DFT results

[PBEsol (partly with r2SCAN force constants) + T-matrix and Boltzmann transport] zinc-blende ZnTe, germanium-on-tellurium substitution, defect charge -2, concentration 1e20 cm⁻³, carrier-phonon scattering not included (remark: the same calculation in r2SCAN missed its lab check on dopants that give free carriers; the defect's scattering is probably a little low; the change in the bonds probably reaches beyond the atoms calculated): phonon thermal conductivity at 300 K with defect-induced force-constant changes but no mass difference = 16.7 W m-1 K-1
[PBEsol (partly with r2SCAN force constants) + T-matrix and Boltzmann transport] wurtzite aluminum nitride [P63mc], cobalt-on-aluminum substitution, defect charge +2, concentration 1e20 cm⁻³, carrier-phonon scattering not included (remark: the same calculation in r2SCAN missed its lab check on dopants that give free carriers; the defect's scattering is probably a little low; from a small supercell, whose images affect the defect strongly): in-plane (⊥ c) lattice thermal conductivity at 300 K = 162 W m-1 K-1, κL ∥ c at 300 K = 152 W m-1 K-1
[PBEsol (partly with r2SCAN force constants) + T-matrix and Boltzmann transport] MgO [Fm-3m], interstitial As, charge -1, no free-carrier scattering (remark: the same calculation in r2SCAN missed its lab check on dopants that give free carriers; the defect's scattering is probably a little low): kL (300 K, defect conc. 1e17 cm⁻³) = 54.2 W m-1 K-1, 300 K lattice thermal conductivity at a defect density of 1E18 cm-3 = 53.5 W m-1 K-1, phonon thermal conductivity at 300 K and a defect density of 1 × 10¹⁹ cm⁻³ = 48.2 W m-1 K-1, 300 K lattice thermal conductivity at a defect density of 1E20 cm-3 = 28.5 W m-1 K-1, lattice part of the thermal conductivity at 300 K with 1 × 10²¹ defects per cm³ = 9.37 W m-1 K-1
[HSE06 (partly with r2SCAN force constants) + T-matrix and Boltzmann transport] ZnInGaO4 [R3m], As on O's site, ordered model, (1 Ga + 3 Zn)-coordinated O site, neutral, 1 unpaired electron, averaged over directions (remark: the same calculation in r2SCAN missed its lab check; leaves out scattering by the defect's spin or reorientation; the real, disordered material conducts heat much less well): kL (300 K, defect conc. 1e17 cm⁻³) = 24.6 W m-1 K-1, 300 K lattice thermal conductivity at a defect density of 1E18 cm-3 = 24.2 W m-1 K-1, phonon thermal conductivity at 300 K and a defect density of 1 × 10¹⁹ cm⁻³ = 21.4 W m-1 K-1, 300 K lattice thermal conductivity at a defect density of 1E20 cm-3 = 13.9 W m-1 K-1